Calculated properties

We ran r²SCAN on LaY4S6 [Cmcm] and found that its wavelength at the reflectance minimum is 520 nm and its reflectivity at the bottom of the spectral dip is 10 %.
We ran r²SCAN on tetragonal ordered Zr0.5Ti0.5Cu [P4/mmm] and found that its interband part of Im ε(ω) at a photon energy of 3 eV is 11 and its interband part of Im ε(ω) at a photon energy of 5 eV is 9.6.
We ran r²SCAN+rVV10 on tetragonal FrRbTl2Cl8 [I-4] and found that its electron density-of-states effective mass is 0.80 m₀, its CB effective density of states at 300 K is 1.8e+19 cm⁻³, its energy of the next conduction band above the lowest one is 0.54 eV, its hole eff. mass is 16 m₀, its m_dh* is 22 m₀ and its effective valence band density of states (300 K) is 2.5e+21 cm⁻³.
We ran r²SCAN on Y2AgAu3Al4 [P-4m2] and found that its spectral width of the hyperbolic regime is 0.00 eV and its average interband ε₂ between 800 and 2500 nm is 28.
We ran r²SCAN on rhombohedral Sc3Zr2N4 [R-3m] and found that its ΔH_f is -1.87 eV/atom.
When tetragonal La11In6Ge4 [I4/mmm] is calculated with r²SCAN, the ΔH_f is -0.79 eV/atom.
We ran r²SCAN+U on monoclinic Bi2CoGaO6 [Cm] and found that its Co quadrupolar coupling magnitude is 157 MHz, its Co NQR frequency ν_NQR (highest line) is 33.6 MHz, its EFG V_zz (Ga) is -4.33 ×10²¹ V/m², its EFG asymmetry parameter η at the Ga site is 0.00, its Ga quadrupolar coupling magnitude is 17.9 MHz and its Ga NQR frequency ν_NQR (highest line) is 8.96 MHz.
When monoclinic TlBi2PuO8 [C2/m] is calculated with HSE06, the calculated minimum direct band gap is 1.34 eV.
We ran r²SCAN+rVV10 on SrIn2Se4 [Cccm] and found that its electron effective mass along a is 0.19 m₀, its c-axis electron effective mass is 0.56 m₀ and its m_e*[010] is 0.97 m₀.
When rhombohedral LaY3 [R-3m] is calculated with r²SCAN, the ΔH_f is 0.02 eV/atom.
We ran r²SCAN on tetragonal BaAu2GaSn [P4/nmm] and found that its ε′(633 nm) is -6.2 and its ε_2 at 633 nm is 18.
We ran r²SCAN on rhombohedral barium cerate and found that its EFG V_zz (O) is 1.22 ×10²¹ V/m², its EFG asymmetry parameter η at the O site is 0.63, its O quadrupolar coupling magnitude is 0.758 MHz and its O NQR frequency ν_NQR (highest line) is 0.213 MHz.
When CaRh2In [Fm-3m] is calculated with r²SCAN, the average Bader volume of Ca is 11.3 Å3, the average Bader volume of Rh is 20.9 Å3 and the average Bader volume of In is 17.4 Å3.
We ran r²SCAN on monoclinic AgAsOS [P21] and found that its B/G ratio is 2.82, its longitudinal sound velocity v_L is 2.61 km/s, its transverse elastic wave velocity v_t is 1.28 km/s, its average elastic wave velocity v_m is 1.44 km/s, its T_Debye is 156 K and its κ_L,min is 0.38 W/mK.
When orthorhombic KLiAg2Cl4 [I222] is calculated with r²SCAN+rVV10, the Cl quadrupolar coupling magnitude is 17.3 MHz and the Cl NQR frequency ν_NQR (highest line) is 8.74 MHz.
We ran r²SCAN on monoclinic RbIrO4 [C2/c] and found that its energy separation ΔE to the next valence band is 0.00 eV.
We ran HSE06 on tetragonal MgAg2Ge [P4/mmm] and found that its calculated electronic band gap is 0.00 eV.
When monoclinic Na2NiGaO4 [P2/m] is calculated with r²SCAN+U, the atomic volume is 10.1 Å^3/atom.
We ran r²SCAN on orthorhombic CaMg2Ga6 [Immm] and found that its ΔH_f is -0.29 eV/atom.
When monoclinic Li4Sr3Si2N6 [C2/m] is calculated with r²SCAN shifted to the HSE06 gap, the n (λ = 589 nm, E at 17° to c) is 2.14, the 589 nm refractive index along an indicatrix axis inclined at 17° to a is 2.20 and the refractive index at 589 nm for light polarized along b is 2.24.
When hexagonal FrCeS2 [P63/mmc] is calculated with r²SCAN+rVV10, the magnetization is 0.090 T.
When CrP2O6 [C2/c] is calculated with r²SCAN+U, the modulus of rigidity (G) is 26.4 GPa, the Young's modulus is 67.1 GPa, the negative ratio of transverse to axial strain is 0.27, the D_calc is 3.03 g cm⁻³, the bulk modulus under hydrostatic loading is 38.7 GPa and the universal anisotropy index A^U is 4.5.
When rhombohedral RbHoSe2 [R-3m] is calculated with r²SCAN+rVV10, the modulus of rigidity (G) is 26.8 GPa, the Young's modulus is 66.6 GPa, the negative ratio of transverse to axial strain is 0.24, the D_calc is 5.71 g cm⁻³, the bulk modulus under hydrostatic loading is 42.8 GPa and the universal anisotropy index A^U is 0.70.
We ran r²SCAN on tetragonal BaLa2MnS5 [I4/mcm] and found that its VBM-referenced center of mass of the occupied Mn 3d partial DOS is -2.51 eV, its per-atom electron population of the occupied S(3p) states is 4.9 and its VBM-referenced center of mass of the occupied S 3p partial DOS is -2.35 eV.